DFT results

formula; case; theory; remark; result
borophosphosilicate glass with a 3:2:14 molar ratio of boron to phosphorus to silicon (model composition Si28B6P4O75); reaction P=O + HF → P(F)-OH of one molecule with one P=O bond, at one 1.45 Å bond picked for a low transition state, with the attacked P bonded to 4 O, and the double bond's O to 1 P, with the molecule beside it, before it reacts; r2SCAN+rVV10; the glass is a bond-switching model; "distance from the attacked P to the double bond's O 1.47 Å; internuclear distance r between the attacked phosphorus and the fluorine of the attacking molecule 3.49 angstrom; r(F_mol···H_transferred) 1.00 angstrom; distance from the double bond's O to the transferred H 1.39 Å"
Si32P4O74 supercell representing PSG with Si/P = 8; reaction P=O + H2O → P(OH)-OH of one molecule with one P=O bond, at one 1.45 Å bond picked as typical, with the attacked P bonded to O at 1.45, O at 1.57, O at 1.57 and O at 1.58 Å, and the double bond's O to 1 P, with the molecule beside it, before it reacts; r2SCAN+rVV10; the glass is a bond-switching model; "distance from the attacked P to the double bond's O 1.46 Å; internuclear distance r between the attacked phosphorus and the oxygen of the attacking molecule 3.60 angstrom; r(O_mol···H_transferred) 0.98 angstrom; distance from the double bond's O to the transferred H 1.84 Å"